Simulation summary

[HSE06] Ca2MgPt4Al3 [P-4m2]: electronic DOS in a window of about ±0.4 eV centered on the Fermi energy = 0.334 states/eV per atom
[HSE06] AlGaCu(101) surface [P4/nmm], 9.9 Å film: work function = 4.10 eV
[HSE06] AlFeBi2O6 [R-3], neutral bismuth vacancy, 40-atom cell, from the pure elements (remark: not the ground state; doubtful: it includes the strain energy of another functional's geometry): E_form = 6.83 eV
[PBEsol] HfMoAs [P-62m], (10-10) surface, 18.3 Å film: electronic DOS in a window of about ±0.2 eV centered on the Fermi energy = 0.535 states/eV per atom
[PBEsol] BiCuBa [P-6m2]: electronic DOS in a window of about ±0.4 eV centered on the Fermi energy = 0.358 states/eV per atom
[mBEEF] Ni3PtSi5 [P3m1], palladium atom occupying a nickel lattice site (next to 1 Pt and 7 Si), 1 in 12: electronic DOS in a window of about ±0.4 eV centered on the Fermi energy = 0.290 states/eV per atom
[HSE06] Cs2ThI6 [P-3m1], (10-10) surface, 7.2 Å film: average distance from each atom to its closest neighbor = 3.255 angstrom, film thickness t from the outermost nuclear positions = 4.848 angstrom, minimum distance between any two atoms = 3.042 angstrom
[HSE06] KLi2Sb [Pmmn]: calculated minimum direct band gap = 1.473 eV, harmonic mean of the directional hole effective masses = 0.368 m_e
[AM05] Cu3Ge [P63/mmc], nickel atom occupying a copper lattice site, 1 in 18 (remark: doubtful: it includes the strain energy of another functional's geometry): energy of substitution = -0.30 eV
[PBEsol] Cd16Al2Mg3Te21 [Cm], close pair (remark: doubtful: the cell, or its vacuum, may be too small for this result): pair association energy (negative favors association) = 0.019 eV
[LDA] InGeS3, tellurium atom occupying a sulfur lattice site in a sheet, 4.17% Te (remark: doubtful): electron affinity = 4.81 eV
[vdW-DF3-opt2] ScCaSe2(100) surface [P4/nmm], 9.9 Å film: calculated E_g = 0.00 eV
[EAM (force field)] AlTi(010) surface [Pmma], 5.8 Å film: γ_surf = 1.12 J/m2
[r2SCAN+rVV10] AlLa3MgS7 [P63], phosphorus atom occupying a sulfur lattice site (site 3 of 3), 1 in 14: total spin magnetic moment of the cell = 1 μ_B, largest local spin magnetic moment μ_spin = 0.417 μ_B
[HSE06] Na2Li2CaBi2 [R-3m], Si substituting for Bi, 1 in 8: calculated largest E_g near the Fermi energy = 0.893 eV, calculated highest occupied to lowest unoccupied eigenvalue gap = 0.000 eV
[r2SCAN+SOC] InSn2Te3 [P-3m1]: calculated E_g = 0.00 eV
[HSE06] Ra2GeO4 [I4/mmm]: heat of formation = -2.23 eV per atom
[HSE06] GaPt2Mg [I4/mmm]: electronic DOS in a window of about ±0.4 eV centered on the Fermi energy = 0.192 states/eV per atom
[MS-B86bl] In4Sr2O7N [P1], close pair (remark: doubtful: it includes the strain energy of another functional's geometry): pair association energy (negative favors association) = -0.027 eV
[PBEsol+DMFT] Pd5PtGeSi2(010) surface [Amm2], 5.6 Å film: largest long-lived d-shell local moment in the paramagnetic state = 0.011 μ_B, maximum instantaneous local moment of a d shell = 0.744 μ_B, quasiparticle mass renormalisation = 1.014
[r2SCAN+D3(BJ)-ATM] AlLa2SrO [P4/mmm], neutral lanthanum vacancy, 30-atom cell, from the pure elements: E_form = 1.15 eV
[BEEF-vdW] Al2WO6 [P42/mnm], V substituting for W, 1 in 4 (remark: doubtful: it includes the strain energy of another functional's geometry): energy of substitution = 1.61 eV
[HSE12s] NiRuMo2Si2 [R3m], neutral silicon vacancy (10-fold site), 24-atom cell: electronic DOS in a window of about ±0.4 eV centered on the Fermi energy = 0.377 states/eV per atom, spin polarisation of the electronic states near the Fermi level = 58.65 %, total spin magnetic moment of the cell = 3.984 μ_B, largest local spin magnetic moment μ_spin = 1.144 μ_B
[r²SCAN] ZnCuBa2(11-20) surface [R3m], 8.9 Å film: work function = 2.46 eV